At the r²SCAN level, Mg₁₄AlSb (Amm2, #38) shows an imaginary dielectric function ε2 (interband only) at 3 eV of 4.3 and an imaginary dielectric function ε2 (interband only) at 5 eV of 0.97.

At the r²SCAN level, Y₅CoRh₄ (P4/mmm, #123) shows an imaginary dielectric function ε2 (interband only) at 3 eV of 10 and an imaginary dielectric function ε2 (interband only) at 5 eV of 9.0.

According to r²SCAN, La₂Pt₄B (P2₁/m, #11) has an imaginary dielectric function ε2 (interband only) at 3 eV of 14 and an imaginary dielectric function ε2 (interband only) at 5 eV of 8.3.

According to r²SCAN, Y₃Cu₄P₄O₂ (I4/mmm, #139) has an imaginary dielectric function ε2 (interband only) at 0.5 eV of 9.8, an imaginary dielectric function ε2 (interband only) at 0.75 eV of 20, an imaginary dielectric function ε2 (interband only) at 1 eV of 9.7, an imaginary dielectric function ε2 (interband only) at 1.25 eV of 6.1, an imaginary dielectric function ε2 (interband only) at 1.5 eV of 4.7 and an imaginary dielectric function ε2 (interband only) at 2 eV of 7.9.